ordered Ga0.25Al0.75P (P-43m, No. 215), Ir_Ga center, alloy with an ordered atomic arrangement
functional: HSE06
lowest stable charge: -1 e

CaF2 (Fm-3m, No. 225), N interstitial migration, path: the lowest for long-range travel, charge -1
functional: GGA-PBEsol
remark: not checked against measurements
migration barrier: 0.55 eV

aminated m-HfO2(001) (3.8 μ-NH2 nm⁻², 3.8 μ-OH nm⁻²), F atom (bonded to Mo, and to Hf of the surface; one of 2 alike) of intact adsorbed MoF6, coverage 0.95 × 10¹⁴ cm⁻²
functional: HSE06 ΔSCF on r²SCAN+rVV10 geometries
remark: its lab check passed, but had no case like this; the surface is metastable, as it has a lower form; at best metastable, as a reacted form is lower
core-level F 1s binding energy (from the vacuum level of the adsorbate-free surface, calibrated to one measured line): 689.31 eV

glassy Ga2O3, Ga atom (bonded to 4 O; 3.93 Å from the defect) at an O vacancy with one H 2.6 Å away (charge -1; as H on metal; the missing O was bonded to 4 Ga; the metals nearest to the vacant site are Ga at 1.5 Å, Ga at 1.8 Å, Ga at 2.3 Å, Ga at 2.3 Å and Ga at 3.3 Å)
functional: r²SCAN
remark: not checked against measurements; a learned potential made the glass; metals trap two of the electrons; without the cell's charged background, about 0.2 eV higher per unit of positive charge; with the core hole its sign may differ
initial-state Ga 1s binding-energy shift (relative to its element's mean in the defect-free film): 0.00 eV
initial-state Ga 1s binding-energy shift (relative to the same atom without the defect): -0.26 eV

rutile SnO2 (P42/mnm), S on O's site, charge +1, spin 1/2, about C2v symmetry, nucleus: S with 3 Sn at 2.36 to 2.40 Å, part of the defect and with the most spin
functional: HSE06
remark: this charge is never the stable one; the isotropic part lacks core polarization
isotropic ³³S hyperfine coupling a: 31.4 MHz
axial ³³S hyperfine coupling b (A∥ = a + 2b): 78.9 MHz

gaseous CrO2(CH3CH(CH3)O)Cl
functional: ωB97X-D3(BJ)
dipole moment: 3.92 D

α-quartz SiO2 (P3221), N on O's site next to S on O's site, charge 0, spin 1/2, about C1 symmetry, nucleus: O with 2 Si at 1.61 to 1.62 Å, 2.62 Å from the atom with the most spin
functional: HSE06
principal ¹⁷O hyperfine value (smallest in size): 3.74 MHz
principal ¹⁷O hyperfine value (middle in size): 3.78 MHz
principal ¹⁷O hyperfine value (largest in size): -17.1 MHz
core-polarization part of the isotropic ¹⁷O hyperfine coupling: 5.57 MHz

beta-Si3N4, Pd_Si center, charge -1, spin 3/2, about Cs symmetry, nucleus: Si with 4 N at 1.68 to 1.74 Å, 3.09 Å from the atom with the most spin
functional: r²SCAN on HSE06 geometries
remark: the ground state is unsure
net spin on the atom (in its Voronoi cell): 0.014 electrons

transition state of the gas-phase protolysis Ti(CH3)2Cp2 + CH3OH → Ti(CH3O)(CH3)Cp2 + CH4, singlet reaction channel
functional: ωB97X-D3(BJ)
Ti-C distance (breaking bond): 2.60 Å
Ti-C Mayer bond order (breaking bond): 0.60
H-O distance (breaking bond): 1.13 Å
H-O Mayer bond order (breaking bond): 0.50
Ti-O distance (forming bond): 2.22 Å
Ti-O Mayer bond order (forming bond): 0.45

the gas-phase dissociation IrCp(CO)(NCMe)⁺ (rearranged) → IrCp(NCMe)⁺ (rearranged) + CO, NCMe: acetonitrile
functional: ωB97M-V//ωB97X-D3(BJ)
remark: not checked against measurements; far from the other functionals
dissociation energy at 0 K: 2.25 eV

cubic Y2O3 (Ia-3, No. 206), Hf_Y–Si_Y complex, charge 0, C1 symmetry, local vibrational mode: the 3rd highest of 3
functional: r²SCAN
remark: its lab check passed, but had no case like this
isotope shift of the harmonic wavenumber (³⁰Si in place of ²⁸Si at the defect's Si): -4.9 cm-1

a Si dangling bond (backed by two O and one Si) near the interface of SiO2 on Si(111), 1.4 Å into the amorphous SiO2 from interface 1, total charge 0, reaction: Si-H + HF → Si-F + H2
functional: r²SCAN+rVV10 + transition-state theory with a kT/h prefactor
remark: one path at one site in one model; not checked against measurements
log10 of the zero-point-corrected forward rate per second (at 125 °C): 2.1
log10 of the zero-point-corrected forward rate per second (at 400 °C): 6.7